Simulation summary

crystal	method	remark	calculated VBM–CBM gap [eV]	experiment
CuAu-type InGaAs2	B3LYP	doubtful: the run may have ended in a false, metastable or unconverged electronic or spin state	0.33	Ga0.5In0.5As (alloy): band gap = 0.8 eV (polycrystal, 100 K, direct, n = 5e16 to 2.5e18 cm-3, photoconductivity)